Simulation summary

## reaction Rh(EtCp)(chd)* → Rh(chd)* + (EtCp)* on Rh(211) precovered with 7.9 O per nm², 1.78 nm² cell, chd: 1,3-cyclohexadiene
harmonic transition-state theory on r²SCAN+rVV10//rev-vdW-DF2 results
remark: the same calculation in rev-vdW-DF2 missed its lab check on clean surfaces' barriers; the layer rearranges into a higher form than its reference, and a lower one may exist; an adsorbate's ring lies on the surface, and has nearly left its metal; a lower path may have been missed; the slab's lower magnetic state isn't used; may be too fast, as any rise to the separated fragments isn't counted
base-10 logarithm of the forward reaction rate constant in s⁻¹ at 200 °C: 8.7
base-10 logarithm of the forward reaction rate constant in s⁻¹ at 300 °C: 9.5
base-10 logarithm of the forward reaction rate constant in s⁻¹ at 400 °C: 10.1

## GaN(0001) covered with ¾ Cl per top-layer Ga, one impact of a neutral 50 eV Ar atom, impinging along the normal 0.1 Å from the top atom (Cl), path 0.13 Å from Cl raised 2.1 Å above the top and 0.40 Å from Ga at the top, 0 K substrate, depth positive below the host's top atom, negative above
r²SCAN molecular dynamics results
remark: one trajectory, not a mean
Ek(slab) after 42.9 fs: 35.93 eV
Ek(slab) after 62.2 fs: 27.41 eV
Ek(slab) after 82.4 fs: 23.46 eV
Ek(slab) after 103.3 fs: 16.19 eV
Ek(slab) after 124.3 fs: 15.59 eV
Ek(slab) after 165.5 fs: 15.32 eV

## Zn-substituted BeO in the zinc blende structure, with a Zn cation site fraction of 25%, unstressed, disorder represented by a single Be36Zn12O48 quasirandom cell
DFT (PBEsol) results
remark: the same calculation in HSE06 missed its lab check
calculated VBM–CBM gap (counting any defect levels): 3.77 eV

## amorphous In-Ga mixed oxide with a molar In-to-Ga ratio of 1:1, Ga atom (bonded to 4 O; 3.00 Å from the defect) at interstitial H (charge -1; as a hydroxyl; nearest metals Ga at 2.4 Å, In at 2.5 Å, In at 2.6 Å, Ga at 2.6 Å and Ga at 2.8 Å)
DFT (r2SCAN) results
remark: not checked against measurements; a learned potential made the glass; it may ionize in a larger cell; metals trap two of the electrons, and in HSE06 such forms are almost never as stable as charge +1; includes a lasting rearrangement of the glass; without the cell's charged background, about 0.2 eV higher per unit of positive charge; with the core hole its sign may differ
initial-state Ga 1s core-level shift (CLS) from the mean Ga binding energy in the defect-free film: -0.14 eV
Ga 1s BE shift (initial state only, same atom, defective minus pristine): 0.25 eV

## heavily beryllium-doped BP (F-43m, 2.7×10²¹ dopant atoms/cm³ on 6.25% of the boron sites), periodically repeated neutral dopants, lattice constants fixed at the undoped r2SCAN values, no SOC
HSE06 on r²SCAN geometries results
remark: this method missed its lab check
m_opt (pristine host, rigid-band model, equal hole density): 0.442 m_e
ħω_p (unscreened, undoped host in the RBA, equal hole density): 2.89 eV

## β-Ga2O3, S-on-O substitution adjacent to a Ga vacancy, Ga site with 4 O neighbours at a mean 1.84 Å and O site with 3 Ga neighbours at a mean 1.91 Å, magnetic moment 1 μ_B at q = -2 and 0 μ_B at q = -3
DD-r²SCAN results
remark: one charge is never the lowest (negative U); such barriers missed their lab check, and real ones can be far lower
classical electron capture barrier at charge -2 from the configuration coordinate diagram: 0.17 eV
Marcus-theory energy barrier to electron capture, initial charge -2: 0.16 eV

## clean (110) surface of InP, reaction Bi (adatom) + P (top layer) → Bi (top layer) + P (adatom) (an adatom's exchange into the top layer), surface cell area 1.47 nm²
RPBE//r²SCAN+rVV10 results
remark: not checked against measurements
reaction energy: 0.75 eV
energy of reaction to the product, lowest-energy site found: 0.58 eV

## Al(C2H5)3* → Al(C2H5)2* + C2H5* on Al-terminated RuAl(100) with 7.4 CO nm⁻² preadsorbed, 1.07 nm² surface supercell
harmonic transition-state theory on rev-vdW-DF2 results
remark: this method missed its lab check on clean surfaces' barriers; the layer rearranges into a lower form than its reference; the barrier may be too high, as the path starts above the reactants' lowest state; the surface itself rearranges; the layer rearranges into a higher form than its reference, and a lower one may exist; an earlier saddle may be higher; may be too fast, as any rise to the separated fragments isn't counted
base-10 logarithm of the forward reaction rate constant in s⁻¹ at 200 °C: 5.2
base-10 logarithm of the forward reaction rate constant in s⁻¹ at 300 °C: 6.5
base-10 logarithm of the forward reaction rate constant in s⁻¹ at 400 °C: 7.4

## aqueous-phase reaction of NH2O⁻ with GeH(OH)2-GeH3 (Ge cluster model) that breaks the Ge-Ge bond, 3 extra explicit H2O, [etchant] = 1 M, associative pathway
PBE0-D3(BJ)/SMD//B3LYP-D4 results
remark: this method missed its lab check; the change with temperature is unreliable; ωB97M-V's barriers for Ge and SiGe are far above those from measured etch rates
log10 of the per-bond transition state theory rate in s⁻¹ at 80 °C in 1 M etchant: 0.7

## product-side complex on the gas-phase ligand-exchange pathway from MoO2I2 + TiCl4 to MoO2ClI + TiCl3I, calculated as a singlet
PBE0-D3(BJ)//ωB97X-D3(BJ) results
remark: not checked against measurements
enthalpy relative to the separated reactants at 298 K: -0.5 kJ/mol

## monoclinic HfO2, Rh-on-Hf substitution, charge -2, spin 1/2, about C1 symmetry, nucleus: O with 2 Hf at 1.98 Å and 1 Rh at 2.20 Å, 2.2 Å from the atom with the most spin
hybrid DFT (HSE06) results
local p-channel spin population (PAW-sphere projection): 0.077 electrons

## P grain-boundary diffusion in the (11-22)[1-100] symmetric tilt GB of HCP Ru
DFT (r2SCAN) results
remark: this method missed its lab check
E_segr vs the solute in its ground-state site in bulk Ru (<0 = bound): -0.64 eV

## gas-phase dissociative electron attachment e⁻ + YH(OEt)2 → Y(OEt)2⁻ + H
CCSD(T)//ωB97X-D3(BJ) results
remark: not checked against measurements
thermochemical threshold at 0 K: 1.97 eV

## an antiparallel bilayer of CdI2-type ZnCl2 on GaS sliding from AbbA BaC to AbbA CbA stacking, sites lettered from the bottom, anions in capitals, strained to a common lattice
rev-vdW-DF2 results
remark: not checked against measurements
a-axis lattice constant: 3.582 Å
change in electrostatic potential difference across the slab (vacuum above minus vacuum below): 12.6 mV
out-of-plane 2D switchable polarisation (magnitude of ΔPz/2): 0.056 pC/m
peak interlayer shear stress (out of AbbA CbA stacking): 248 MPa

## 3C-SiC (F-43m), Ag-on-Si substitution, spin-polarized, total moment 3 μB at charge state 0 and 2 μB at charge state -1
hybrid DFT (HSE06) results
remark: the spin is unsure
mass-weighted structural difference ΔQ = (Σ mi ΔR_i²)^½ between charge states 0 and -1: 0.71 amu^½ Å
largest single-atom relaxation between charge states 0 and -1: 0.04 Å

## gas-phase TaH(CH3)2Cl2···BH3 adduct formed prior to ligand exchange to TaH2(CH3)Cl2 and BH2CH3, calculated as a singlet
r²SCAN-D4//ωB97X-D3(BJ) results
remark: not checked against measurements
enthalpy relative to the separated reactants at 298 K: -152.6 kJ/mol